First-principles data

r2SCAN with half a core hole predicts that an O atom (neighbours Ga at 1.93 Å (which has 4 O), Ga at 1.98 Å (5 O), Zn at 2.06 Å (4 O), In at 2.33 Å (6 O); 2.44 Å from the defect) at an O vacancy (charge 0; the missing O was bonded to 1 In, 1 Ga and 2 Zn; nearest metals Zn at 1.4 Å, Zn at 1.7 Å, In at 2.3 Å, Ga at 2.7 Å and Ga at 3.1 Å) in amorphous InGaZnO₄ cooled from the melt at 3 K/ps (remark: such values missed their lab check; a learned potential made the glass; includes a lasting rearrangement of the glass) has an O K-edge XANES onset shift (same atom, with defect minus without) of -0.09 eV and an E_centroid(with defect) − E_centroid(without defect) for the same atom's O K-edge absorption of -0.37 eV.